Re2Sn2S7Se [P3m1, #156] by LDA (remark: doubtful: it includes the strain energy of another functional's geometry) => energy of formation -0.26 eV per atom
InB3N4 [P-6m2, #187] by rev-vdW-DF2 => energy of formation 0.75 eV per atom
AuLi3 intermetallic [Fm-3m, #225] by PBE+D3(BJ) => energy of formation -0.44 eV per atom
Bi4P3Cl3 [Cm, #8] by MACE-MPA-0 (machine-learned potential) => energy of formation -0.34 eV per atom
Co2PtIrSi4 (cobalt platinum iridium silicide) [Pm, #6] by PBE (remark: doubtful: it includes the strain energy of another functional's geometry) => energy of formation -0.60 eV per atom
TiZn2SiO6 [P4/mmm, #123] by SevenNet-l3i5 (machine-learned potential) => energy of formation -1.83 eV per atom
Ag6InPb intermetallic [P4/mmm, #123] by PET-OMAD-S (machine-learned potential) => energy of formation 0.02 eV per atom
K2SbNbO6 [Fm-3m] by SevenNet-l3i5 (machine-learned potential) => energy of formation -2.00 eV per atom
Si8C5Ge3 [Pm, #6] by PBE (remark: doubtful: it includes the strain energy of another functional's geometry) => energy of formation 0.40 eV per atom
Pr2Ni17B3 (praseodymium nickel boride) [R-3m, #166] by PBE => energy of formation -0.13 eV per atom
Nb2Ti6Si7Ge [Pmmm] by r2SCAN => energy of formation -0.46 eV per atom
γ-titanium monohydride [P4_2/mmc, #131] by PBEsol => energy of formation -0.44 eV per atom
PbSiAsSb [R3m] by LAK (remark: doubtful: it includes the strain energy of another functional's geometry) => energy of formation 0.05 eV per atom
SnCdGe2O7 [C2, #5] by LDA => energy of formation -1.86 eV per atom
SrInBi intermetallic [P6_3/mmc, #194] by PET-OMAD-S (machine-learned potential) => energy of formation -0.50 eV per atom
InGaNAs [P3m1] by PBE => energy of formation 0.22 eV per atom
Re2SSe2Te [P3m1, #156] by PBE+D3(BJ) => energy of formation -0.08 eV per atom
SiGe5C2 [P3m1, #156] by rev-vdW-DF2 => energy of formation 0.99 eV per atom
Pd3Ir2NiSi3 (palladium iridium nickel silicide) [Pm, #6] by PBEsol => energy of formation -0.62 eV per atom
Ga2NAs [R3m, #160] by PBEsol => energy of formation -0.11 eV per atom
NbWTi2O8 (niobium tungsten titanium oxide) [Imm2, #44] by r2SCAN (remark: doubtful: it includes the strain energy of another functional's geometry) => energy of formation -2.79 eV per atom
AlTa6SiC4 [P-6m2, #187] by PET-OMAD-S (machine-learned potential) => energy of formation -0.63 eV per atom
IrCuAl [C2/m] by PET-MAD-S 1.6 (machine-learned potential) => energy of formation -0.44 eV per atom
IrCu2NiAl4 intermetallic [Pmm2, #25] by PBEsol => energy of formation -0.51 eV per atom
Pb3SSeTe [P3m1] by WC => energy of formation -0.47 eV per atom
CdSnSeTe [Pmm2, #25] by r2SCAN (remark: doubtful: it includes the strain energy of another functional's geometry) => energy of formation -0.40 eV per atom
CdZnSn2O6 (cadmium zinc tin oxide) [R3, #146], R3 atomic arrangement with 54% mixed pairs by PBEsol => energy of formation -1.49 eV per atom
In2NiF5 (indium nickel fluoride) [Cmcm, #63] by PBE+U => energy of formation -2.15 eV per atom
NiMnP (nickel manganese phosphide) [P-62m, #189] by PBEsol => energy of formation -0.63 eV per atom
AgCu2Al [R-3m] by PBE => energy of formation -0.08 eV per atom
Hf2Ta3C5 (hafnium tantalum carbide) [R-3m, #166] by MACE-MPA-0 (machine-learned potential) => energy of formation -0.85 eV per atom
Ba2SrPBi [P4/mmm, #123] by MACE-MPA-0 (machine-learned potential) => energy of formation -0.91 eV per atom